formula  space group  method  remark  result
HgSb2Se2Cl2  C2/m, #12  DFT-HSE06  -  calculated least direct gap 1.13 eV; calculated band gap with spin-orbit coupling 0.98 eV; calculated least direct gap with spin-orbit coupling 1.07 eV
titanium tantalum carbide (TiTaC)  P3m1, #156  DFT-r2SCAN  -  net spin moment (with spin-orbit coupling) 0.45 μB per formula unit
barium palladium tin germanide (Ba2Pd4SnGe3)  P-4m2, #115  DFT-r2SCAN  -  states at the Fermi level 0.54 per eV per atom
bismuth iridium oxide (Bi2IrO6)  P42/mnm, #136  DFT-r2SCAN  -  largest spin moment within a sphere 0.60 μB; best other order less best altermagnet -15 meV per magnetic atom
sodium yttrium chromium sulfide (Na4Y3CrS8)  R-3m, #166  DFT-r2SCAN  -  distance to the next valence band of its spin 0.00 eV
Ti5Bi2As2  Cmce  DFT-r2SCAN  -  field gradient Vzz (Bi) 22.3 ×10²¹ V/m²; field gradient's asymmetry (Bi) 0.77; quadrupole coupling size (Bi) 227 MHz; highest NQR line (Bi) 36.0 MHz; field gradient Vzz (As) 1.70 ×10²¹ V/m²; field gradient's asymmetry (As) 0.43
lead thulium selenide (PbTm2Se4)  Pnma, #62  r2SCAN+rVV10 shifted to the HSE06 gap  4f levels left out  calculated onset above band gap 0.42 eV; onset of direct absorption at 10 per μm 3.29 eV; direct absorption at 589 nm 0.00 per μm; efficiency of an ideal solar cell 0.5 μm thick by direct absorption 3.8 %
Sr6PdAu5  Cmmm  DFT-r2SCAN  -  bulk modulus 44 GPa
CrAmO3  Pnma  r2SCAN+U  -  hole mass (along b) 1.6 m_e; hole mass (along a) 7.2 m_e; hole mass (along c) 8.2 m_e
Y-Ni-Sn compound YNi2Sn2  I4/mmm, #139  DFT-r2SCAN  -  field gradient Vzz (Sn) 12.1 ×10²¹ V/m²; field gradient's asymmetry (Sn) 0.00
La4OS4Cl2  Cmc21, #36  DFT-r2SCAN  -  nearest neighbours (La–O) 2.37 Å; nearest neighbours (La–S) 2.85 Å; nearest neighbours (La–Cl) 2.94 Å
lithium mercury gallium chloride (LiHg2GaCl4)  Fddd, #70  r2SCAN+rVV10  -  field gradient Vzz (Li) -0.044 ×10²¹ V/m²; field gradient's asymmetry (Li) 0.43; quadrupole coupling size (Li) 0.042 MHz; highest NQR line (Li) 0.022 MHz; field gradient Vzz (Ga) -3.08 ×10²¹ V/m²; field gradient's asymmetry (Ga) 0.69
YAg(SO4)2  P21/m, #11  DFT-r2SCAN  -  field gradient Vzz (Ag) -8.98 ×10²¹ V/m²; field gradient's asymmetry (Ag) 0.85; field gradient Vzz (Y) 5.73 ×10²¹ V/m²; field gradient's asymmetry (Y) 0.58
ScTa6Sn6  P6/mmm  DFT-r2SCAN  -  electrons per atom (filled shells, Sn 5p) 2.8; band centre from the Fermi level (filled shells, Sn 5p) -3.19 eV
Y-Cu-Zn compound YCu2Zn2  I4/mmm, #139  DFT-r2SCAN  -  formation energy -0.26 eV per atom
RbTl2CdF5  Immm  DFT-r2SCAN  -  energy above hull 49 meV/atom; cohesive energy 3.45 eV/atom; density 6.52 g/cm³; formation energy with spin-orbit coupling -2.251 eV/atom
monazite-type PrVO4  -  DFT-r2SCAN  -  electron density of states mass 11 m_e; effective density of conduction states at 300 K 9.2e+20 per cm³; distance to the next conduction band 0.00 eV; hole mass 4.7 m_e; hole density of states mass 5.3 m_e; effective density of valence states at 300 K 3.1e+20 per cm³
calcium niobium oxide (CaNbO3)  P-1, #2  DFT-r2SCAN  -  field gradient Vzz (Ca) 1.60 ×10²¹ V/m²; field gradient's asymmetry (Ca) 0.24; quadrupole coupling size (Ca) 1.58 MHz; highest NQR line (Ca) 0.336 MHz; field gradient Vzz (Nb) -3.33 ×10²¹ V/m²; field gradient's asymmetry (Nb) 0.53
Y2OTe2  Ibam, #72  r2SCAN+rVV10  -  elastic constant (C11) 80.3 GPa; elastic constant (C12) 66.8 GPa; elastic constant (C13) 46.1 GPa; elastic constant (C22) 132 GPa; elastic constant (C23) 36.5 GPa; elastic constant (C33) 148 GPa
rubidium promethium neptunium sulfide (Rb2Pm2NpS6)  C2/m, #12  r2SCAN+rVV10  -  net moment without 4f moments 0.00 μB per formula unit
cesium zinc aluminum fluoride (CsZnAlF6)  Imma, #74  DFT-r2SCAN  -  electron effective mass 0.52 electron masses
magnesium cobalt silicide (MgCoSi2)  Cmcm, #63  DFT-r2SCAN  -  formation energy -0.29 eV per atom
Mg-Ni-Pd-Sn compound MgNiPdSn  F-43m, #216  DFT-r2SCAN  -  plasma frequency 6.89 eV; rms Fermi velocity 8.31 ×10⁵ m/s; resistivity times mean free path 8.70 ×10⁻¹⁶ Ω m²
Ti2W  P-3m1  DFT-r2SCAN  With all its spins parallel, the crystal lies 10.0 meV per spin above this order in r2SCAN, which is far less than in the model. So its spins don't follow the model, and none of these values can be relied on  mean spins with what they induce (Ti) 0.58 μB